We ran r2SCAN on TiMnIrNi [Pmmm] (remark: not the ground state) and found that its min. optical phonon freq. at Γ (imag. as negative) is 146.5 cm⁻¹.
When NaAg$_{3}$ZrS$_{4}$ [P$\bar{4}$3m] is calculated with HSE06, the calculated E$_{gap}$ is 2.4 eV.